Calculated properties

[r²SCAN+rVV10//rev-vdW-DF2] elementary step Ti(N(CH₃)₂)2Cl₂* + AlH₃* → Ti(N(CH₃)₂)2Cl* + AlH₃Cl* over the Al-terminated (110) surface of γ-TiAl (remark: this method puts whole depositions too far uphill; a bond is so stretched that an adsorbate may be little more than its pieces; the slab's lower magnetic state isn't used): ΔEr (each adsorbed species calculated separately) = -0.40 eV
[r²SCAN+rVV10] TiN(111), with a full layer of NH in the places of the next N, reaction N-H* + N-TiCl3* → (N)2TiCl2* + HCl (later ligand exchange; following N-H* + TiCl4 → N-TiCl3* + HCl; the grafted Ti is bonded to one N and two NH of the surface), 0.93 nm² cell (remark: not checked against measurements): ΔE to the non-interacting products (reaction energy) = 0.99 eV, E_rxn, adsorbed final state, no desorption = 0.63 eV, ΔE_des of the gaseous product = 0.36 eV
[optB88-vdW//rev-vdW-DF2] bond scission of adsorbed CNH that gives CN* and H* on tungsten (110) (remark: not checked against measurements): ΔEr (each adsorbed species calculated separately) = -0.81 eV
[r²SCAN+rVV10//rev-vdW-DF2] reaction Ru(C6H6)(tmm)* → Ru(cyclo[CCHCHCHCHCH])(tmm)* + H* on Ru(0001), tmm: trimethylenemethane (remark: this method puts whole depositions too far uphill): ΔEr (each adsorbed species calculated separately) = -3.56 eV
[optB88-vdW//rev-vdW-DF2] AlH₂Br* → AlH₂* + Br* on the Al-terminated Al₃Ta(110) surface (remark: this method puts whole depositions too far uphill): ΔEr (each adsorbed species calculated separately) = 0.49 eV
[optB88-vdW//rev-vdW-DF2] the reaction RhCl(PF3)2* + Al* → Rh(PF3)2* + AlCl* on Al/Rh-terminated RhAl(110) (remark: this method puts whole depositions too far uphill): ΔEr (each adsorbed species calculated separately) = -1.67 eV
[rev-vdW-DF2//r²SCAN+rVV10] a-SiO₂ with a surface OH coverage of 4.1 per nm², reaction O-H* + Ru(acac)3 → O-Ru(acac)2* + Hacac (Ru(acac)3 = tris(acetylacetonato)ruthenium) at a full inhibitor layer of acetic acid (bound by AcOH + OH* → C2H3O2* + H2O; 3.4 per nm²), less one molecule per cell,, 1.45 nm² cell (remark: not checked against measurements; one patch of a glass that a learned potential made; the slab has a lower form): energy of the adsorbed products relative to the separated reactants = -0.13 eV, net reaction energy with reactants and products at infinite separation = 0.23 eV
[optB88-vdW//rev-vdW-DF2] reaction MoH2(cyclo[CCHCHCHCH])(Cp)* → MoH2(Cp)* + cyclo[CCHCHCHCH]* on Mo(110) (remark: this method puts whole depositions too far uphill): ΔEr (each adsorbed species calculated separately) = 0.08 eV
[RPBE//rev-vdW-DF2] bond-breaking step that turns adsorbed SiCl₂CH₂CHCH₂ into adsorbed SiClCH₂CHCH₂ plus chlorine adatom on Co/Si-terminated CoSi(100) (remark: not checked against measurements): ΔEr (each adsorbed species calculated separately) = 0.20 eV
[optB88-vdW//rev-vdW-DF2] the reaction NH3* + F* → NH2* + HF* on Al/Ir-terminated IrAl(110) (remark: not checked against measurements): ΔEr (each adsorbed species calculated separately) = 0.85 eV
[optB88-vdW//r²SCAN+rVV10] a-HfO₂ with a surface OH coverage of 6.7 per nm², reaction O-H* + Zr(NMe2)4 → O-Zr(NMe2)3* + HNMe2 (Zr(NMe2)4 = tetrakis(dimethylamido)zirconium), 1.19 nm² cell (remark: not checked against measurements; one patch of a glass that a learned potential made): energy of the adsorbed products relative to the separated reactants = -2.18 eV, net reaction energy with reactants and products at infinite separation = -1.03 eV, ΔE, separated reactants → separated products, annealed surface = -2.04 eV, gaseous product desorption energy = 1.15 eV
[rev-vdW-DF2] reaction Al(iPr-amd)(CH3)2* → Al(iPr-amd)(CH3)* + CH3* on Cu(111), iPr-amd: N,N'-diisopropylacetamidinate (remark: this method puts whole depositions too far uphill): ΔEr (each adsorbed species calculated separately) = -0.07 eV
[r²SCAN+rVV10//rev-vdW-DF2] reaction Ti(CH3CH(CH3)O)* → Ti* + CH3CH(CH3)O* on Si-terminated C49-TiSi2(021) (axes a < c < b) (remark: this method puts whole depositions too far uphill): ΔEr (each adsorbed species calculated separately) = 0.39 eV
[r²SCAN on r²SCAN+rVV10 geometries] organosilicate glass (SiCOH) with two methyl groups to three Si (modelled as Si27C18O45H54), reaction Si-CH3 + HF → Si-F + CH4 of one molecule with one Si-CH3 bond, at one 1.83 Å bond picked as typical, with the attacked Si bonded to 3 O and 1 C, and the leaving C to 3 H and 1 Si at angles of 108°, 111° and 113° to the bond (remark: the same calculation in r2SCAN+rVV10 missed its lab check on reaction energies; the glass is a bond-switching model): ΔE_rxn (vs. free molecule + empty glass, by-product removed to the gas phase, negative = favourable) = -1.72 eV
[RPBE//r²SCAN+rVV10] otherwise H-covered 4H-SiC(0001), reaction SiH3* + H* → SiH2* + H2(g) (elimination from an adsorbed fragment; the group's H leaves with the other site's H, and its Si atom bonds to that site) at two neighbouring top atoms (Si-SiH3 and Si-H), 0.98 nm² cell (remark: not checked against measurements): energy of reaction including desorption of the gaseous product = 1.16 eV, reaction energy (to the adsorbed products, before desorption) = 1.17 eV, energy required to desorb the gaseous product = -0.01 eV
[optB88-vdW//rev-vdW-DF2] bond scission of adsorbed CH₃C(CH)OH that gives CH₃C(C)OH* and H* on iridium (211) (remark: not checked against measurements): ΔEr (each adsorbed species calculated separately) = -0.20 eV
[optB88-vdW//rev-vdW-DF2] the reaction CF3* → CF2* + F* on Co(0001) (remark: not checked against measurements): ΔEr (each adsorbed species calculated separately) = -0.66 eV
[rev-vdW-DF2 on r²SCAN+rVV10 geometries] amorphous GeO2, reaction Ge-O + H2 → Ge-H + H-O of one molecule with one Ge-O bond, at one 1.77 Å bond picked for a low transition state and for a low product, with the attacked Ge bonded to 4 O, and the leaving O to 2 Ge at an angle of 114° to the bond (remark: the same calculation in r2SCAN+rVV10 missed its lab check on reaction energies; a learned potential made the glass; reducing the cations instead may be far more favourable): energy of the product minus that of the free molecule plus the empty glass = -0.77 eV
[rev-vdW-DF2] the reaction SiH4* → SiH3* + H* on Si-terminated tetragonal MoSi2(112) precovered with 4.0 N(CH3)2 per nm², 1.24 nm² cell (remark: not checked against measurements; an adsorbed state may be short-lived): ΔEr (each adsorbed species calculated separately) = -0.41 eV
[r²SCAN+rVV10//rev-vdW-DF2] CH₂CHC* dissociation to CHCHC* + H* over the Ru/Si-terminated CsCl-type RuSi(110) slab (remark: not checked against measurements): ΔEr (each adsorbed species calculated separately) = 0.37 eV
[ωB97M-V//r²SCAN+rVV10] hydroxylated α-Al2O3(0001), with 15.3 bridging OH per nm², reaction O-H* + O-ZnEt* → (O)2Zn* + C2H6 (later ligand exchange; following O-H* + ZnEt2 → O-ZnEt* + C2H6; the grafted Zn is bonded to one O and two OH of the surface), 1.37 nm² cell (remark: not checked against measurements): ΔE to the non-interacting products (reaction energy) = 0.40 eV, E_rxn, adsorbed final state, no desorption = 0.11 eV, ΔE_des of the gaseous product = 0.29 eV
[r²SCAN+rVV10//rev-vdW-DF2] SiCl₃I* → SiCl₃* + I* on the Si-terminated CoSi₂(111) surface (remark: not checked against measurements): ΔEr (each adsorbed species calculated separately) = -1.58 eV
[HSE06-D3(BJ)//r²SCAN+rVV10] H-covered Si(001)-2×1, strained by +1.5% in its plane, reaction H(g) + H* → H2(g) (abstraction by a radical) at a surface Si atom, 2.44 nm² cell (remark: not checked against measurements): net reaction energy including product desorption, from separated reactants to separated products = -1.10 eV, reaction energy from separated reactants to adsorbed products, before desorption = -1.15 eV, ΔE_des of the gaseous product = 0.05 eV
[optB88-vdW//rev-vdW-DF2] surface reaction N₂H₄(ads) + O(ads) → NH₂NH(ads) + OH(ads) on Mo/N-terminated β-Mo₂N(001) (remark: not checked against measurements): ΔEr (each adsorbed species calculated separately) = -0.30 eV
[r²SCAN+rVV10//rev-vdW-DF2] the reaction SiF2N(CH3)2* → SiFN(CH3)2* + F* on Si-terminated TaSi2(10-12) (remark: not checked against measurements): ΔEr (each adsorbed species calculated separately) = 0.68 eV
[optB88-vdW//rev-vdW-DF2] bond-breaking step that turns adsorbed AlBrCl into adsorbed AlCl plus bromine adatom on Al/Sc-terminated Al₃Sc(111) (remark: this method puts whole depositions too far uphill): ΔEr (each adsorbed species calculated separately) = -0.12 eV
[r²SCAN+rVV10//rev-vdW-DF2] the reaction Rh(acac)(cod)* + O* → Rh(cod)* + CH3C(O)2CHC(CH3)O* on Rh(111), acac: acetylacetonate, cod: 1,5-cyclooctadiene (remark: this method puts whole depositions too far uphill; the slab's lower magnetic state isn't used): ΔEr (each adsorbed species calculated separately) = 1.10 eV
[RPBE//rev-vdW-DF2] the reaction cyclo[CH2CH2CH2CH2CH2CH]* → cyclo[CH2CH2CH2CH2CHCH]* + H* on Al-terminated RuAl(100) (remark: not checked against measurements): ΔEr (each adsorbed species calculated separately) = 0.65 eV
[rev-vdW-DF2//r²SCAN+rVV10] clean p(2×2)-reconstructed Si₀.₅Ge₀.₅(100) surface with asymmetric dimers, reaction B2H6 → B2H5* + H*, 1.22 nm² cell (remark: not checked against measurements; one random arrangement of the alloy; other bonds change too): energy of the adsorbed products relative to the separated reactants = -1.08 eV
[optB88-vdW//rev-vdW-DF2] the reaction CH3CHCHC* → CH3CCHC* + H* on Ni/Si-terminated NiSi(111) (remark: not checked against measurements): ΔEr (each adsorbed species calculated separately) = -0.46 eV
[rev-vdW-DF2] reaction AlH(N(CH3)3)* → Al(N(CH3)3)* + H* on Al-terminated θ-CuAl2(001) (remark: this method puts whole depositions too far uphill): ΔEr (each adsorbed species calculated separately) = 0.16 eV
[r²SCAN on r²SCAN+rVV10 geometries] amorphous La₂Si₂O₇ network, reaction La-O + HF → La-F + H-O of one molecule with one La-O bond, at one 2.36 Å bond picked for a low transition state and for a low product, with the attacked La bonded to 7 O, and the leaving O to 3 La at angles of 109° and 110° to the bond (remark: the same calculation in r2SCAN+rVV10 missed its lab check on reaction energies; a learned potential made the glass; other bonds change too; the search is unsure in glasses with a metal; the molecule falls apart with no barrier; the attacked bond doesn't fully break): energy of the product minus that of the free molecule plus the empty glass = -2.47 eV